Simulation summary

K2PtP2 (Cmcm); r2SCAN+rVV10; total magnetic moment per atom: 0.00 μ_B/atom
K2AgAsCl6 (Fm-3m); r2SCAN meta-GGA; hole effective mass in the heaviest direction: 0.432 m_e; VB1–VB2 splitting at the VBM: 1.12 eV; maximum electron or hole effective mass over all directions: 0.43 m_e; max(m*_DOS,e, m*_DOS,h): 1.16 m_e